Crystal; Symmetry; Case; Theory; Remark; Surface energy γ [J/m2]
BaLaPd4GeSi3; P4/nmm; (001) surface; PBEsol; -; 0.85
tetragonal CsRu4GaAl2Ge(001) slab; P4/nmm; -; r²SCAN+rVV10; -; 0.11
Co5Si; P-3m1; (11-20) surface; r²SCAN; -; 2.18
CuAlBO4; Pnma; (121) surface; r²SCAN+U; -; 1.18
orthorhombic Ti2TaSiB2(001) slab; Cmcm; -; r²SCAN; -; 2.66
hexagonal ThGe(10-12) slab; P6_3/mmc; -; r²SCAN; -; 1.32
SrAl2O4; Pnma; (111) surface; r²SCAN; -; 1.24
hexagonal YGaO3(21-30) slab; P6_3cm; -; r²SCAN+rVV10; -; 1.21
triclinic Ca3BeV12O32(111) slab; P1; -; r²SCAN; -; 0.52
monoclinic GaAlGeO5(102) slab; P2_1/c; -; r²SCAN; -; 1.07
monoclinic Ca3MoO6(011) slab; P2_1/c; -; r²SCAN; -; 1.12
Li2AgSb; F-43m; (111) surface; r²SCAN+rVV10; may be polar; 0.73